cubic perovskite RbHgF3 (Pm-3m) by HSE06, on the structure from r2SCAN → electronic permittivity in HSE06 2.52
RuP8 (C2/m) by r²SCAN → net magnetic moment 0.00 μB per atom
LiAlTe2 (Pna21) by at 0 K, r2SCAN → largest clamped Pockels coefficient r 1.93 pm/V, clamped n³r in the best direction 25.7 pm/V, largest clamped n³r over the permittivity along the field 3.28 pm/V
SrZnN (P4/nmm) by rev-vdW-DF2 → volume 18.5 Å³ per atom